Calculated properties

We ran HISS on a (001)-oriented Co1 Mg4 surface (#15) (11.7 Å thick) (remark: doubtful: it includes the strain energy of another functional's geometry) and found that its surface energy is 0.92 J/m².